First-principles data

hydrolytic cleavage of the silicon–tin bond of the SiGeSn model compound SiF3-SnH3 by H2O in an aqueous medium, 3 further explicit waters, in pure water, associative path by PBE0-D3(BJ)/SMD//B3LYP-D4 (remark: this method missed its lab check) => Gibbs energy of the fourth transition state relative to the separated reactants (H transfer, 25 °C) 29.9 kJ/mol, Gibbs energy of the product complex relative to the separated reactants (25 °C) -55.5 kJ/mol